crystal & space group & case & method & remark & result \\
\hline
GdNbO$_4$ (gadolinium niobate) & C2/c & cadmium substituting for niobium, 1 in 4 & r2SCAN meta-GGA & - & total spin magnetic moment of the cell 25 μ_B; max. atomic spin moment m$_s$ 6.742 μ_B \\
Ca$_2$O$_6$SbSc & P2$_1$/c & tin substituting for antimony, 1 in 4 & DFT (PBEsol) & - & total spin magnetic moment of the cell 1 μ_B; max. atomic spin moment m$_s$ 0.095 μ_B \\
post-perovskite NaZnF3 & Cmcm & neutral H interstitial, 30-atom cell & PBEsol+D3(BJ) & doubtful & total spin magnetic moment of the cell 0.000 μ_B; max. atomic spin moment m$_s$ 0.000 μ_B \\
beta-Li3PO4 & Pmn21 & N substituting for O (site 3 of 3), 1 in 16 & optPBE-vdW & - & total spin magnetic moment of the cell 0.999 μ_B; max. atomic spin moment m$_s$ 0.524 μ_B \\
YMnCo₄ & F-43m, no. 216 & Re dopant on a Mn site, substituted fraction x = 1/4 & DFT (PBEsol) & doubtful & total spin magnetic moment of the cell 33.19 μ_B \\
Ca$_3$CoMnO$_6$ & R-3c & neutral cobalt-on-manganese antisite defect, 44-atom cell & DFT (PBEsol) & - & total spin magnetic moment of the cell 22 μ_B; max. atomic spin moment m$_s$ 2.617 μ_B \\
CsKSnZn & P2$_1$/m & neutral tin monovacancy, 32-atom cell & r2SCAN+D3(BJ) & - & total spin magnetic moment of the cell 0.000 μ_B; max. atomic spin moment m$_s$ 0.021 μ_B \\
H$_4$Li$_3$Rh & Cmcm & neutral hydrogen monovacancy (site 2 of 2), 48-atom cell & mBEEF & - & total spin magnetic moment of the cell 1 μ_B; max. atomic spin moment m$_s$ 0.361 μ_B \\
BSe & - & Si substituting for B in a sheet, 1 in 32 & r2SCAN+D3(BJ)-ATM & - & total spin magnetic moment of the cell 1 μ_B; max. atomic spin moment m$_s$ 0.065 μ_B \\
Ba$_6$Ni$_5$O$_{15}$ & R32 & neutral nickel monovacancy (site 1 of 3), 26-atom cell & PBEsol+U & - & total spin magnetic moment of the cell 2 μ_B; max. atomic spin moment m$_s$ 0.337 μ_B \\
BiN9 & P-1 & C substituting for N (site 1 of 9), 1 in 36 & rVV10 & - & total spin magnetic moment of the cell 1 μ_B; max. atomic spin moment m$_s$ 0.220 μ_B \\
Al$_4$AsP$_3$ & Amm2 & neutral phosphorus monovacancy (site 3 of 4), 32-atom cell & DFT (PBEsol) & doubtful: the k-mesh, or the interpolation on it, may be too coarse & total spin magnetic moment of the cell 0.481 μ_B; max. atomic spin moment m$_s$ 0.050 μ_B \\
tetragonal SrTiO3 & I4/mcm & Mo substituting for Sr, 1 in 8 & vdW-DF & doubtful: the moment doesn't fit the electron count, so bands are partly filled on this k-mesh & total spin magnetic moment of the cell 3.488 μ_B; max. atomic spin moment m$_s$ 2.436 μ_B \\
Sc4C3 & I-43d & Pb substituting for Sc, 1 in 16 & mTASK & - & total spin magnetic moment of the cell 1 μ_B; max. atomic spin moment m$_s$ 0.107 μ_B \\
VMoO$_5$ (vanadyl molybdate) & P4/n & iron substituting for vanadium, 1 in 4 & N12 & doubtful: the moment doesn't fit the electron count, so bands are partly filled on this k-mesh & total spin magnetic moment of the cell 6.821 μ_B; max. atomic spin moment m$_s$ 3.673 μ_B \\
monoclinic tungsten(VI) oxide & P2$_1$/c & zirconium substituting for tungsten (site 2 of 2), 1 in 8 & r2SCAN meta-GGA & - & total spin magnetic moment of the cell 2 μ_B; max. atomic spin moment m$_s$ 0.265 μ_B \\
Ti2Mo5CrN8 & P3m1 & B substituting for N (site 4 of 8), 3.12% B & HSE06 hybrid DFT & - & total spin magnetic moment of the cell 11.65 μ_B; max. atomic spin moment m$_s$ 2.521 μ_B \\
As$_5$In$_8$P$_3$ & R3m & neutral phosphorus-on-indium antisite defect (site 2 of 8), 48-atom cell & HSE06 hybrid DFT & doubtful & total spin magnetic moment of the cell 0.500 μ_B; max. atomic spin moment m$_s$ 0.067 μ_B \\
calcium metagermanate perovskite & Pnma & bismuth substituting for germanium, 1 in 8 & r2SCAN meta-GGA & - & total spin magnetic moment of the cell 1 μ_B; max. atomic spin moment m$_s$ 0.162 μ_B \\
O$_7$TaY$_3$ & Cmcm & molybdenum substituting for tantalum, 1 in 4 & r2SCAN meta-GGA & - & total spin magnetic moment of the cell 1 μ_B \\
Sc3In2AlN6 & Amm2 & Pb substituting for In (site 2 of 2), 25% Pb & r2SCAN meta-GGA & doubtful & total spin magnetic moment of the cell 0.333 μ_B; max. atomic spin moment m$_s$ 0.063 μ_B \\
NaLiS & P4/nmm & Pb substituting for Na, 25% Pb & r2SCAN meta-GGA & - & total spin magnetic moment of the cell 1 μ_B; max. atomic spin moment m$_s$ 0.344 μ_B \\
Ag$_4$BrCl$_3$ & I-42m & sulfur substituting for chlorine (site 2 of 2), 1 in 12 & DFT (PBEsol) & doubtful & total spin magnetic moment of the cell 0.331 μ_B; max. atomic spin moment m$_s$ 0.081 μ_B \\
CFeLa$_2$Zn & P4/mmm & nickel substituting for zinc, 1 in 6 & r2SCAN meta-GGA & doubtful & total spin magnetic moment of the cell 5.463 μ_B \\